Compound, Space group, Theory, Remark, Result
Mg3MnSe4, Pmn21, r2SCAN+rVV10, -, volume 25.8 Å³ per atom
Sc2AuZn3, Fmmm, r2SCAN, "metallic, and in good metals electrons carry most of the heat", bulk over shear modulus 1.86; longitudinal sound speed 4.65 km/s; transverse sound speed 2.60 km/s; mean sound speed 2.90 km/s; Debye temperature 333 K; minimum lattice thermal conductivity 0.82 W/(m K)